Computed values

Within HSE06, Mg2MoO5 in C2/m is found to have a calculated band gap of 4.33 eV.

the Cu-Zn compound Cu₄Zn₅ in P4/mmm was studied in r2SCAN+rVV10, where its calculated band gap equals 0.00 eV.

TiMoN2 in P-6m2 was studied in r²SCAN, where its calculated band gap equals 0.00 eV.

the silver tantalum telluride AgTa₂Te₄ in C2/m was studied in r²SCAN, where its calculated band gap equals 0.00 eV.

the cesium palladium selenide Cs₂Pd₃Se₄ in Fmmm was studied in r2SCAN+rVV10, where its calculated band gap equals 1.20 eV.

the palladium molybdenum selenide PdMo₇Se₁₆ in P1 was studied in r2SCAN+rVV10, where its calculated band gap equals 0.30 eV.

Within rev-vdW-DF2, MgCd2ZnTe4 in I-4 is found to have a calculated band gap of 1.04 eV.

Within r2SCAN+rVV10, Ca₄N₂S in Cmcm is found to have a calculated band gap of 1.35 eV.